DFT results

1. C5 Ta4 Ti1 (R3̄m): vdW-DF3-opt1 volume per atom 11 Å³/atom
2. In4 Mn2 Sc1 (I4/mmm): MS-B86bl (remark: doubtful: it includes the strain energy of another functional's geometry) formation energy from the elements -0.1 eV per atom
3. SiN2 (Pa-3), -2.4% biaxial strain in the (001) plane: PBEsol average electron effective mass 0.68 m₀
4. ordered Si₀.₅Sn₀.₅ (F4̄3m), +1.5% biaxial strain in the (111) plane: GLLB-SC average electron effective mass 0.14 m₀
5. Cu8 In1 Sn2 (C2/m): r²SCAN average DOS within approximately ±0.4 eV of the Fermi level 0.282 states/eV per atom
6. Mn3 Ni7 (C2/m): HSE06 (remark: not the ground state; doubtful: it includes the strain energy of another functional's geometry) formation energy from the elements -0.2 eV per atom
7. tetragonal TiIr: WC (remark: doubtful: it includes the strain energy of another functional's geometry) formation energy from the elements -0.9 eV per atom
8. Cr1 Fe1 Se6 Sr2 (Fm3̄m): r²SCAN magnetization M 0.8 μ_B/atom
9. In2 N1 Sb1 (R3m): r²SCAN volume per atom 24 Å³/atom
10. Al1 Hg1 Zr2 (P4/mmm): HSE06 average DOS within approximately ±0.2 eV of the Fermi level 0.479 states/eV per atom, average Fermi velocity 6.262 10⁵ m/s
11. oxygen (C2/m), at 4.5 GPa: r²SCAN+D3(BJ) volume per atom 10 Å³/atom
12. Bi1 Fe1 O4 (I4₁/a), at 6 GPa: PBEsol+DMFT calculated energy band gap 0.0 eV
13. platinum pernitride (Pa3̄), -1.5% biaxial strain in the (111) plane, other dimensions held: LDA (remark: doubtful) average electron effective mass 0.59 m₀
14. Co1 Ga4 Ir3 (Im3̄m): PBEsol formation energy from the elements -0.4 eV per atom
15. ScTiPt (P-62m): r²SCAN ρ 8.597 g/cm3, mean NN distance 2.630 Å, lattice parameter a 6.592 Å, c-axis length 4.432 Å, mean first-shell distance at the Pt site 2.666 Å
16. Ce2 Cl1 N1 O1 (P2/m): PBEsol volume per atom 19 Å³/atom
17. Ba2 Ir1 O4 (I4/mmm): HSE06 volume per atom 15 Å³/atom
18. Ca1 F6 Rh1 (R3̄): PBEsol (remark: doubtful) lattice parameter a 5.448 Å
19. Al3 Ni4 W1 (I4/mmm), +1% uniaxial strain along [001]: HSE06 calculated energy band gap 0.0 eV
20. Co1 Fe2 Pt1 (P6̄m2): PBEsol formation energy from the elements 0.0 eV per atom
21. Hf3 O1 Pb1 (Cmcm): AM05 average DOS within approximately ±0.2 eV of the Fermi level 0.558 states/eV per atom
22. Ca1 Co1 Ir1 Si2 (C2): PBEsol+DMFT calculated energy band gap 0.0 eV
23. Co1 Ga1 Ni1 Ru1 (F4̄3m): r²SCAN average DOS within approximately ±0.2 eV of the Fermi level 0.646 states/eV per atom, average Fermi velocity 2.799 10⁵ m/s, spin polarization P close to the Fermi level -49.55 %, highest spin magnetic moment among all atomic sites 1.639 μ_B
24. Bi1 La1 Sb1 Y1 (R3m): HSE06 formation energy from the elements -1.3 eV per atom
25. Co1 Fe2 Pt3 (Cmmm), at 20 GPa: r²SCAN magnetization M 1.5 μ_B/atom
26. La2 Ni2 O7 (Fd3̄m): r²SCAN calculated energy band gap 0.5 eV
27. Al1 Cl1 S1 (R3m), -0.8% uniaxial strain along [11-20]: PET-OMAD-S+D3(BJ) (machine-learned potential) energy relative to the unstrained structure 0.315 meV atom⁻¹, uniaxial stress (+ tensile, − compressive) -0.618 GPa
28. Hf1 Sc1 Ti5 Y1 (Amm2): r²SCAN average DOS within approximately ±0.2 eV of the Fermi level 0.868 states/eV per atom
29. La2Ni3 (P-3m1): SevenNet-l3i5 (machine-learned potential) formation energy from the elements -0.3 eV per atom
30. La1 Y4 (Cmmm): MS-PBEl average DOS within approximately ±0.2 eV of the Fermi level 1.633 states/eV per atom, relative energy E_rel (reference: R3̄m structure) 0.82 meV atom⁻¹
31. trifluorosilane (P6₃), at 8 GPa: rVV10 volume per atom 10 Å³/atom
32. Co6 Fe1 Ni1 (Cmmm): MEAM (force field) volume per atom 11 Å³/atom